Calculated properties

Ge-Ce co-doped Pbcn Hf<sub>0.5</sub>Zr<sub>0.5</sub>O<sub>2</sub> (3.12 cat.% Ge, 3.12 cat.% Ce), stress-free, one quasi-random Hf15Zr15GeCeO64 cell; PBEsol (remark: not checked against measurements); relative energy with respect to the ferroelectric Pca2_1 phase: 71.7 meV per formula unit
reaction PtCl2(CO)2* → PtCl2(CO)* + CO* on Si-terminated PtSi(011) (axes b < a < c) precovered with 2.5 H per nm², 1.58 nm² cell; rev-vdW-DF2 (remark: a lower path, on which other bonds change too, may exist); Pt–C distance in the transition state, breaking bond: 2.81 Å; ν<sub>imag</sub> of the transition state (magnitude, slab frozen): 50 cm⁻¹; net atomic Bader charges summed over the adsorbate in the transition state: -1.49 e; zero-point energy correction to the forward activation energy: -0.04 eV